Relaxed structures from a DFT study of these cases:
- the Ni-C pair (Ni on Mo's site and interstitial C) in Mo (Im-3m); 108-site supercell
- Ni on Mo's site in Mo (Im-3m); 108-site supercell
- interstitial C in Mo (Im-3m); 108-site supercell

They can include metastable forms, forms that only their symmetry keeps from distorting, and reference structures, such as a clean host or a free molecule. Many lattices were held, and may come from another functional. Learned potentials proposed many of the starting structures, and made any amorphous part.

A supercell with Ni in place of Mo (107 Mo and 1 Ni atoms), relaxed in r2SCAN:
108
Lattice="0 -9.4647 -9.4647 9.4647 -9.4647 0 -9.4647 -9.4647 0" pbc="T T T"
Mo -6.31 -18.929 -9.462
Mo 3.155 -18.929 -9.462
Ni -1.577 -23.662 -7.887
Mo 1.521 -23.662 -7.887
Mo -1.577 -20.563 -7.887
Mo -4.73 -20.509 -7.887
Mo 1.575 -20.509 -7.887
Mo 4.732 -20.506 -7.887
Mo -4.733 -17.353 -7.887
Mo -1.577 -17.367 -7.887
Mo 1.578 -17.353 -7.887
Mo -7.89 -17.349 -7.887
Mo 4.735 -17.349 -7.887
Mo 7.887 -17.296 -7.887
Mo -4.747 -14.197 -7.887
Mo -1.577 -14.197 -7.887
Mo 1.592 -14.197 -7.887
Mo 4.789 -14.197 -7.887
Mo -1.577 -11.027 -7.887
Mo 1.578 -11.041 -7.887
Mo 0.003 -22.082 -6.307
Mo 3.152 -22.085 -6.31
Mo -6.31 -18.929 -6.313
Mo -3.155 -18.932 -6.31
Mo 0 -18.932 -6.31
Mo 3.155 -18.929 -6.313
Mo 6.31 -18.926 -6.31
Mo -6.313 -15.774 -6.31
Mo -3.156 -15.775 -6.309
Mo 0.001 -15.775 -6.309
Mo 3.158 -15.774 -6.31
Mo 6.307 -15.777 -6.307
Mo -3.156 -12.619 -6.309
Mo 0.001 -12.619 -6.309
Mo 3.158 -12.62 -6.31
Mo 6.307 -12.617 -6.307
Mo 0 -9.462 -6.31
Mo 0.003 -6.312 -6.307
Mo 7.887 -14.197 -4.789
Mo -1.577 -20.509 -4.735
Mo 1.578 -20.506 -4.732
Mo -4.734 -17.353 -4.731
Mo -1.577 -17.353 -4.732
Mo 1.579 -17.353 -4.731
Mo 4.732 -17.353 -4.732
Mo -7.89 -14.197 -4.735
Mo -4.733 -14.197 -4.732
Mo -1.577 -14.197 -4.717
Mo 1.578 -14.197 -4.732
Mo 4.735 -14.197 -4.735
Mo -4.734 -11.041 -4.731
Mo -1.577 -11.041 -4.732
Mo 1.579 -11.041 -4.731
Mo 4.732 -11.042 -4.732
Mo -1.577 -7.885 -4.735
Mo 1.578 -7.888 -4.732
Mo 0 -22.085 -3.158
Mo -3.152 -18.929 -3.155
Mo -0.003 -18.929 -3.155
Mo -6.31 -15.771 -3.155
Mo -3.155 -15.774 -3.152
Mo 0 -15.774 -3.152
Mo 3.155 -15.771 -3.155
Mo 6.31 -15.774 -3.158
Mo -6.31 -12.623 -3.155
Mo -3.155 -12.62 -3.152
Mo 0 -12.62 -3.152
Mo 3.155 -12.623 -3.155
Mo 6.31 -12.62 -3.158
Mo -6.31 -9.465 -3.155
Mo -3.152 -9.465 -3.155
Mo -0.003 -9.465 -3.155
Mo 3.155 -9.465 -3.155
Mo 0 -6.309 -3.158
Mo 1.578 -17.353 -1.578
Mo -1.577 -17.349 -1.575
Mo -4.73 -14.197 -1.575
Mo 1.575 -14.197 -1.575
Mo 4.732 -14.197 -1.578
Mo -7.886 -11.041 -1.579
Mo -4.733 -11.042 -1.578
Mo -1.577 -11.045 -1.575
Mo 1.578 -11.042 -1.578
Mo 4.731 -11.041 -1.579
Mo 7.887 -11.041 -1.578
Mo -4.734 -7.889 -1.579
Mo -1.577 -7.888 -1.578
Mo 1.579 -7.889 -1.579
Mo 4.732 -7.888 -1.578
Mo -1.577 -4.732 -1.592
Mo 1.578 -4.732 -1.578
Mo -1.577 -14.197 -1.521
Mo 0 -18.926 0
Mo 0.003 -15.777 -0.003
Mo 3.152 -15.774 0
Mo -6.307 -12.62 0
Mo -3.157 -12.617 -0.003
Mo 0.003 -12.617 -0.003
Mo 3.152 -12.62 0
Mo 6.309 -12.619 -0.001
Mo -3.155 -9.468 0
Mo 0 -9.468 0
Mo 6.31 -9.462 0
Mo -3.156 -6.31 -0.001
Mo 0.001 -6.31 -0.001
Mo 3.158 -6.309 0
Mo 6.307 -6.312 -0.003
Mo 0.001 -3.154 -0.001

A supercell with Ni in place of Mo and interstitial C (1 C, 107 Mo and 1 Ni atoms), relaxed in r2SCAN:
109
Lattice="0 -9.4647 -9.4647 9.4647 -9.4647 0 -9.4647 -9.4647 0" pbc="T T T"
Mo 3.129 -25.235 -9.463
Mo -3.154 -18.916 -9.464
Mo -0.001 -18.916 -9.464
Mo 3.18 -15.77 -9.463
Mo -3.09 -25.23 -9.4
Mo -0.065 -25.23 -9.4
C -1.577 -25.078 -7.887
Mo 1.551 -23.625 -7.887
Ni -1.577 -23.244 -7.887
Mo -4.733 -20.495 -7.887
Mo -1.577 -20.506 -7.887
Mo 1.578 -20.495 -7.887
Mo 4.729 -20.522 -7.887
Mo 7.887 -17.674 -7.887
Mo -7.895 -17.365 -7.887
Mo -1.577 -17.352 -7.887
Mo 4.74 -17.365 -7.887
Mo -4.739 -17.346 -7.887
Mo 1.584 -17.346 -7.887
Mo -4.749 -14.205 -7.887
Mo -1.577 -14.222 -7.887
Mo 1.595 -14.205 -7.887
Mo 4.759 -14.16 -7.887
Mo -1.577 -11.124 -7.887
Mo 1.581 -11.058 -7.887
Mo -0.065 -25.23 -6.374
Mo 6.374 -15.766 -6.374
Mo 0.033 -22.046 -6.277
Mo -6.305 -18.924 -6.309
Mo -3.154 -18.916 -6.311
Mo -0.001 -18.916 -6.311
Mo 3.15 -18.924 -6.309
Mo -6.335 -15.77 -6.312
Mo -3.163 -15.774 -6.302
Mo 0.008 -15.774 -6.302
Mo 3.18 -15.77 -6.312
Mo -6.306 -12.618 -6.307
Mo -3.157 -12.637 -6.308
Mo 0.002 -12.637 -6.308
Mo 3.151 -12.618 -6.307
Mo 6.277 -12.581 -6.277
Mo -3.179 -9.501 -6.285
Mo 0.024 -9.501 -6.285
Mo 7.887 -14.16 -4.759
Mo -1.577 -20.495 -4.732
Mo 1.582 -20.489 -4.728
Mo -4.736 -17.345 -4.729
Mo -1.577 -17.346 -4.726
Mo 1.581 -17.345 -4.729
Mo 4.731 -17.342 -4.731
Mo -7.891 -14.182 -4.736
Mo -4.736 -14.2 -4.728
Mo -1.577 -14.205 -4.715
Mo 1.582 -14.2 -4.728
Mo 4.736 -14.182 -4.736
Mo -1.577 -11.058 -4.729
Mo -4.741 -11.044 -4.724
Mo 1.586 -11.044 -4.724
Mo 4.728 -11.024 -4.728
Mo -1.577 -7.901 -4.74
Mo 1.579 -7.877 -4.731
Mo -3.156 -18.924 -3.16
Mo 0.001 -18.924 -3.16
Mo 3.155 -18.921 -3.155
Mo -6.31 -15.763 -3.155
Mo 3.155 -15.763 -3.155
Mo 6.312 -15.77 -3.18
Mo -6.31 -12.613 -3.155
Mo -3.157 -12.618 -3.159
Mo 0.003 -12.618 -3.159
Mo 3.155 -12.613 -3.155
Mo 6.307 -12.618 -3.151
Mo -3.156 -9.459 -3.15
Mo 0.001 -9.459 -3.15
Mo 3.155 -9.457 -3.155
Mo -0.002 -6.306 -3.18
Mo 0.003 -3.153 -3.151
Mo -3.153 -15.77 -3.129
Mo -0.002 -15.77 -3.129
Mo -1.577 -17.365 -1.57
Mo 1.579 -17.342 -1.579
Mo -4.728 -14.182 -1.573
Mo -1.577 -14.16 -1.551
Mo 1.573 -14.182 -1.573
Mo 4.728 -14.2 -1.582
Mo 7.887 -11.058 -1.581
Mo -7.879 -11.044 -1.586
Mo -4.737 -11.024 -1.582
Mo -1.577 -11.03 -1.578
Mo 1.582 -11.024 -1.582
Mo 4.724 -11.044 -1.586
Mo -4.736 -7.88 -1.581
Mo -1.577 -7.881 -1.584
Mo 1.581 -7.88 -1.581
Mo 4.731 -7.877 -1.579
Mo -1.577 -4.74 -1.595
Mo 1.582 -4.735 -1.582
Mo -3.188 -12.581 -0.033
Mo 0.033 -12.581 -0.033
Mo 3.159 -12.618 -0.003
Mo -9.44 -9.501 -0.024
Mo -6.305 -9.459 -0.001
Mo 3.15 -9.459 -0.001
Mo 6.285 -9.501 -0.024
Mo -3.163 -6.309 -0.008
Mo 0.008 -6.309 -0.008
Mo -3.157 -3.172 -0.002
Mo 0.002 -3.172 -0.002
Mo 3.151 -3.153 -0.003

A supercell with Ni in place of Mo and interstitial C (1 C, 107 Mo and 1 Ni atoms), relaxed in r2SCAN:
109
Lattice="0 -9.4647 -9.4647 9.4647 -9.4647 0 -9.4647 -9.4647 0" pbc="T T T"
Mo 3.143 -22.081 -9.457
Mo 6.308 -22.073 -9.454
Mo -6.314 -18.933 -9.456
Mo -3.155 -18.938 -9.456
Mo 0.003 -18.941 -9.457
Mo 3.154 -18.93 -9.461
Mo -6.318 -15.775 -9.456
Mo 0.011 -15.776 -9.454
Mo 0.005 -12.615 -9.461
Mo -0.017 -22.101 -9.447
Mo -3.154 -15.774 -9.436
Ni -1.701 -23.785 -7.887
Mo 1.52 -23.673 -7.887
Mo -1.589 -20.564 -7.887
Mo -4.727 -20.528 -7.887
Mo 1.572 -20.512 -7.887
Mo 4.736 -20.484 -7.887
Mo -4.738 -17.357 -7.887
Mo -1.568 -17.369 -7.887
Mo -7.908 -17.347 -7.887
Mo 1.601 -17.348 -7.887
Mo 4.758 -17.327 -7.887
Mo 7.87 -17.253 -7.887
C 6.377 -15.707 -7.887
Mo -4.75 -14.188 -7.887
Mo -1.569 -14.189 -7.887
Mo 1.613 -14.195 -7.887
Mo 4.831 -14.215 -7.887
Mo -1.576 -11.007 -7.887
Mo 1.58 -11.04 -7.887
Mo -0.017 -22.101 -6.327
Mo 3.143 -22.081 -6.318
Mo -3.155 -18.938 -6.319
Mo 0.003 -18.941 -6.318
Mo 3.154 -18.93 -6.313
Mo -6.318 -15.775 -6.319
Mo -3.154 -15.774 -6.338
Mo 0.011 -15.776 -6.32
Mo 3.161 -15.773 -6.287
Mo -3.157 -12.608 -6.32
Mo 0.005 -12.615 -6.314
Mo 3.155 -12.618 -6.309
Mo 6.308 -12.615 -6.275
Mo -3.154 -9.459 -6.287
Mo 0.002 -9.464 -6.309
Mo 3.151 -9.469 -6.319
Mo 0.005 -6.312 -6.275
Mo 6.299 -15.785 -5.95
Mo -4.738 -17.357 -4.758
Mo -1.572 -17.356 -4.759
Mo -4.736 -14.191 -4.759
Mo -1.575 -20.506 -4.735
Mo 1.573 -20.511 -4.735
Mo 1.576 -17.359 -4.735
Mo 4.701 -17.383 -4.677
Mo -7.886 -14.194 -4.735
Mo -1.573 -14.192 -4.749
Mo 1.578 -14.193 -4.735
Mo 4.706 -14.165 -4.676
Mo 7.912 -14.172 -4.71
Mo -4.739 -11.043 -4.735
Mo -1.574 -11.042 -4.735
Mo 1.58 -11.039 -4.73
Mo 4.731 -11.039 -4.734
Mo -1.545 -7.913 -4.676
Mo 1.581 -7.889 -4.734
Mo -3.16 -15.779 -3.263
Mo -3.152 -18.938 -3.178
Mo 0.003 -18.94 -3.168
Mo -6.318 -15.772 -3.178
Mo 0.006 -15.776 -3.181
Mo -6.32 -12.616 -3.168
Mo -3.156 -12.614 -3.181
Mo 0.004 -12.615 -3.162
Mo 3.147 -9.472 -3.164
Mo 3.147 -15.772 -3.132
Mo 3.144 -12.616 -3.142
Mo 6.309 -12.614 -3.129
Mo -6.318 -9.472 -3.145
Mo -3.152 -9.473 -3.132
Mo 0.003 -9.475 -3.142
Mo 0.006 -6.311 -3.129
Mo 0.004 -3.151 -3.147
Mo -3.16 -6.315 -3.046
Mo -1.545 -17.378 -1.633
Mo 1.581 -17.353 -1.576
Mo -4.758 -14.165 -1.633
Mo -1.553 -14.172 -1.6
Mo 1.578 -14.194 -1.575
Mo 4.729 -14.191 -1.551
Mo -7.884 -11.039 -1.579
Mo -4.734 -11.039 -1.576
Mo -1.575 -11.041 -1.575
Mo 1.573 -11.046 -1.574
Mo 4.726 -11.043 -1.575
Mo 7.891 -11.042 -1.575
Mo -4.738 -7.893 -1.552
Mo -1.572 -7.891 -1.551
Mo 1.576 -7.894 -1.575
Mo 4.701 -7.919 -1.633
Mo -1.573 -4.728 -1.56
Mo 1.578 -4.729 -1.575
Mo -3.166 -15.785 -0.36
Mo 0.005 -15.777 -0.035
Mo -6.309 -12.618 0
Mo -3.157 -12.615 -0.035
Mo -9.463 -9.464 0
Mo 6.311 -9.459 -0.023
Mo 3.161 -6.309 -0.023

A supercell with Ni in place of Mo and interstitial C (1 C, 107 Mo and 1 Ni atoms), relaxed in r2SCAN:
109
Lattice="0 -9.4647 -9.4647 9.4647 -9.4647 0 -9.4647 -9.4647 0" pbc="T T T"
Mo 3.155 -22.085 -9.463
Mo -6.307 -18.932 -9.459
Mo 3.152 -18.932 -9.459
Mo -6.31 -15.771 -9.463
Mo 3.155 -15.771 -9.463
Mo -3.158 -12.622 -9.461
Mo 0.003 -12.622 -9.461
Mo 3.155 -12.62 -9.463
Mo -3.159 -18.936 -9.438
Mo 0.004 -18.936 -9.438
Mo -3.16 -15.771 -9.438
Mo 0.005 -15.771 -9.438
Mo 7.887 -17.323 -8.276
Ni -1.577 -23.617 -7.979
Mo 1.516 -23.661 -7.887
Mo -1.577 -20.572 -7.879
Mo -4.734 -20.514 -7.884
Mo 1.579 -20.514 -7.884
Mo 4.734 -20.505 -7.888
Mo -4.744 -17.353 -7.879
Mo -1.577 -17.366 -7.857
Mo 1.589 -17.353 -7.879
Mo -7.893 -17.349 -7.917
Mo 4.738 -17.349 -7.917
Mo -4.754 -14.193 -7.88
Mo -1.577 -14.189 -7.876
Mo 1.599 -14.193 -7.88
Mo 4.794 -14.196 -7.887
Mo -1.577 -11.039 -7.913
Mo 1.576 -11.04 -7.888
Mo -0.003 -22.109 -6.298
Mo 3.151 -22.083 -6.31
Mo -3.163 -18.942 -6.311
Mo 0.008 -18.942 -6.311
Mo 3.175 -18.925 -6.313
C 7.887 -17.336 -6.328
Mo -6.335 -15.775 -6.311
Mo -3.164 -15.768 -6.31
Mo 0.009 -15.768 -6.31
Mo 3.18 -15.775 -6.311
Mo 6.343 -15.82 -6.3
Mo -3.154 -12.598 -6.308
Mo 0 -12.598 -6.308
Mo 3.159 -12.619 -6.31
Mo 6.312 -12.644 -6.298
Mo 3.135 -9.46 -6.313
Mo -3.117 -9.426 -6.309
Mo -0.037 -9.426 -6.309
Mo -0.033 -6.356 -6.3
Mo -1.577 -17.352 -4.765
Mo -1.577 -20.518 -4.744
Mo 1.582 -20.509 -4.741
Mo -4.745 -17.352 -4.743
Mo 1.59 -17.352 -4.743
Mo 4.738 -17.345 -4.713
Mo -7.894 -14.193 -4.734
Mo -4.74 -14.19 -4.74
Mo -1.577 -14.19 -4.725
Mo 1.585 -14.19 -4.74
Mo 4.739 -14.193 -4.734
Mo 7.887 -14.193 -4.748
Mo -4.734 -11.036 -4.733
Mo -1.577 -11.04 -4.707
Mo 1.579 -11.036 -4.733
Mo 4.728 -11.045 -4.741
Mo 1.572 -7.881 -4.713
Mo -1.577 -7.879 -4.37
Mo -3.156 -18.934 -3.183
Mo 0.001 -18.934 -3.183
Mo -6.307 -15.768 -3.158
Mo -3.158 -15.769 -3.177
Mo 0.003 -15.769 -3.177
Mo 3.152 -15.768 -3.158
Mo -9.461 -12.617 -3.155
Mo -6.309 -12.622 -3.155
Mo -3.157 -12.623 -3.154
Mo 0.002 -12.623 -3.154
Mo 3.155 -12.622 -3.155
Mo 6.307 -12.617 -3.155
Mo -6.312 -9.467 -3.156
Mo 3.157 -9.467 -3.156
Mo -3.179 -9.493 -3.099
Mo 0.024 -9.493 -3.099
Mo -3.183 -6.282 -3.099
Mo 0.028 -6.282 -3.099
Mo -1.577 -17.348 -1.698
Mo 1.585 -17.353 -1.605
Mo -4.735 -14.189 -1.585
Mo 1.581 -14.189 -1.585
Mo 4.722 -14.189 -1.566
Mo -1.577 -11.054 -1.55
Mo -7.877 -11.048 -1.591
Mo -4.741 -11.046 -1.571
Mo 1.586 -11.046 -1.571
Mo 4.722 -11.048 -1.591
Mo 7.887 -11.048 -1.601
Mo -4.741 -7.889 -1.558
Mo 1.586 -7.889 -1.558
Mo 4.724 -7.888 -1.605
Mo -1.577 -4.727 -1.565
Mo 1.587 -4.724 -1.566
Mo -1.577 -14.189 -1.542
Mo -1.577 -7.889 -1.466
Mo 0.028 -18.956 -0.056
Mo -3.189 -15.753 -0.058
Mo 0.034 -15.753 -0.058
Mo 6.282 -9.491 -0.056
Mo -3.17 -12.611 -0.001
Mo 0.015 -12.611 -0.001
